Computed values

[LDA on r²SCAN+rVV10 geometries] (0001)-oriented wurtzite Al₀.₆₇Sc₀.₃₃N between shorted (111)-oriented platinum electrodes, 8 cation planes thick, ordered alloy with zigzag chains of the rarer cation, fcc Pt strained to fit the film, abrupt single-domain model, polarized from bottom to top, with one added N atom in the layer of cation plane 6 from the bottom, one per 55 Å², neutral cell (remark: not checked against measurements): formation energy of the added N (relative to N2 at 0 K, uncorrected) = 2.35 eV